Simulation summary

[GGA-PBEsol] Li5SbO in F-43m: formation energy = -0.92 eV per atom
[GGA-PBEsol] TiMoCSi in R3m, No. 160: formation energy = -0.49 eV per atom
[GGA-PBEsol] ZnCdCu4Si2Se8 in Pm, No. 6: formation energy = -0.37 eV per atom
[GGA-PBEsol] Hf3Zr2N5 in Immm: formation energy = -1.97 eV per atom
[MACE-MPA-0 (machine-learned potential)] KBiZr2O6 in P4/mmm, No. 123: formation energy = -2.62 eV per atom
[PET-OMat-S (machine-learned potential)] Co3Ni5Si3Ge in Pm: formation energy = -0.44 eV per atom
[SevenNet-0 (machine-learned potential)] MgGeSi2N4 in I-4 (remark: doubtful: it relaxed to a cell whose proportions differ from the given one's by over 8%): formation energy = -0.74 eV per atom
[GGA-PBE] SrZnSn2O6 in P4/mmm: formation energy = -1.48 eV per atom
[GGA-PBE] MoNiSiGe in Pmm2, No. 25: formation energy = -0.15 eV per atom
[rSCAN] ε-tantalum mononitride in P-62m, No. 189 (remark: doubtful: it includes the strain energy of another functional's geometry): formation energy = -1.39 eV per atom [lab value: TaN (phase not stated): formation enthalpy -252 kJ/mol (298 K)]
[r²SCAN] Ge3Cd3STe5 in Pmmm, No. 47 (remark: doubtful: it includes the strain energy of another functional's geometry): formation energy = -0.22 eV per atom
[vdW-DF-cx] InAl2As2Sb in Imm2, No. 44 (remark: doubtful: it includes the strain energy of another functional's geometry): formation energy = -0.26 eV per atom
[MACE-MPA-0 (machine-learned potential)] SrCaScIrO6 in F-43m: formation energy = -2.49 eV per atom
[PBE+D3(BJ)] NbSn3Se8 in P-6m2, No. 187: formation energy = -0.29 eV per atom
[GGA-PBE] Na2CaZrO4 in P1, No. 1 (remark: doubtful: it includes the strain energy of another functional's geometry): formation energy = -2.73 eV per atom
[WC] FeCo3 in Pmmm, No. 47: formation energy = 0.02 eV per atom